Q: What does r2SCAN+rVV10 give for wurtzite AlN alloyed with In and La at 16.7% and 16.7% of the cation sites, respectively (stress-free, one quasi-random Al32In8La8N48 cell)?
A: The average Born dynamical charge of N transverse to the c axis is -2.84 e and the mean BEC of N along c is -2.96 e.